* an O vacancy near the interface of monoclinic ZrO2(001) on amorphous SiO2, 6.2 Å into the amorphous SiO2 from interface 2, at a site bonded to 2 Si: TASK (remark: one site in one model; includes a wider rearrangement of the stack; not converged with the cell's size; the same calculation in HSE06 missed its lab check) (+2/0) charge transition level above the VBM of monoclinic ZrO2 2.49 eV